First-principles data

ZnAl<sub>3</sub>GeN<sub>5</sub> (#4); r²SCAN; heat of formation: -1.11 eV/atom
RhSiSe (#14); r²SCAN; theoretical density: 6.77 g/cm3; energy relative to competing phases: 28 meV atom⁻¹; cohesive energy: 4.87 eV/atom
(0001) Be<sub>4</sub>GeSi<sub>2</sub>BC<sub>3</sub>N surface (#160); r²SCAN; surface energy γ: 1.46 J m-2
SnGe<sub>2</sub>O<sub>4</sub> (#135); r²SCAN; total magnetic moment per atom: 0.00 Bohr magnetons per atom
Bi2Ti5O13 (P-1); HSE06; calculated E<sub>g</sub>: 3.52 eV
NiHfO3 (R-3); r2SCAN+U; calculated min. direct gap: 4.15 eV; calculated E<sub>gap</sub> with SO coupling: 4.08 eV
VTe (#129); r2SCAN+rVV10; heat of formation: -0.33 eV/atom
LiLaO(O2) (P21/c); HSE06; calculated E<sub>g</sub>: 4.80 eV